Computed values

## short-circuited Cr(001)/PbZr0.5Ti0.5O3(001)/Cr(001) capacitor with a tetragonal P4mm film, 17 cation planes thick, ending in PbO, ordered alloy, bcc Cr strained to fit the film, abrupt single-domain model
LDA on r2SCAN+rVV10 geometries results
remark: the same calculation in HSE06 missed its lab check; sensitive to spin; a band edge is near the Fermi level in r2SCAN+rVV10, so carriers may spill into the film; electrons in the film probably pin an interface's barrier
electron barrier (interface that the polarization points away from): 0.11 eV
electron barrier (interface that the polarization points toward): 0.20 eV
hole barrier (interface that the polarization points away from): 2.23 eV
hole barrier (interface that the polarization points toward): 2.14 eV

## bare Si(001)-2×1, gain peak (mostly the Si-H stretch of SiH bonded to three Si) in the infrared difference spectrum (after less before, reacting groups only, field normal to the surface, 20 cm-1 line width) of the step SbH3(g) → SbH2* + H* (at the two atoms of one dimer (bare Si and bare Si)), 2.4 nm² surface cell
r2SCAN+rVV10 results
remark: not checked against measurements; the product may have lower forms
infrared intensity gained (per cell, as that of one line of the same height): 11 km/mol

## Si2CN4 in Aea2, #41, nickel at an interstitial site
HSE results
remark: a lower state may be missing; less sure for a partly filled d or f shell; the host's gap may be too narrow; this method missed its lab check
transition level above valence band (-1/-2): 4.45 eV
transition level below conduction band (-1/-2): 1.34 eV

## extra Ca atom in PSG with P:Si = 1:8, average of the lowest-energy sites of the cells
r2SCAN+rVV10 on r2SCAN geometries results
remark: not checked against measurements; the glass is a bond-switching model
transition level above valence band (+2/0): 2.73 eV

## fluorinated monoclinic HfO2(-111), with 18.3 F per nm², one impact of a neutral 25 eV Cl atom, incident along the normal, aimed at a point 0.1 Å from the highest Hf atom, on a line that passes 0.54 Å from F 1.8 Å above the top and 0.10 Å from Hf at the top, slab at 0 K
PBEsol on r2SCAN geometries results
remark: not checked against measurements; one trajectory, not a mean
lasting energy change (of the relaxed slab holding the Cl and whatever left it, at rest, over the untouched slab and the free projectile): 2.83 eV

## bare TiN(111), ending in Ti, recoil ejection of Ti from the surface, outermost Ti atom with 3 Ti-N bonds to the surface, recoil along the outward surface normal, 0.93 nm² cell, 0 K
r²SCAN results
mean length of its Ti-N bonds to the surface (before the kick): 2.07 Å
Bader charge of the kicked Ti (before the kick): 1.00 e
mean Bader charge of the N bonded to it (before the kick): -1.87 e

## solid Ga2(C8H5F3NO)2(OtBu)4 (C8H5F3NO has SMILES [O-]C(=Cc1ccccn1)C(F)(F)F), molecular crystal, space group P21/c, Z = 4 in the primitive cell, hypothetical structure based on the Al analogue
rev-vdW-DF2 results
remark: this method missed its lab check on differences between like compounds; this functional's sublimation energies depend on the pseudopotentials
static sublimation energy (no vibrations): 166.6 kJ/mol
sublimation enthalpy at 298 K (estimated as the static energy minus 2RT): 161.6 kJ/mol
energy to separate the crystal into unrelaxed molecules: 174.9 kJ/mol
energy change of a free molecule on relaxing from its shape in the crystal: -8.3 kJ/mol

## Ca-substituted ZnS in the layered hexagonal phase, kept flat, with Ca at 8.33% cation-site occupancy, fully relaxed, single Zn44Ca4S48 SQS
GGA-PBEsol results
remark: not checked against measurements
lattice constant a: 4.003 Å
lattice constant c: 5.685 Å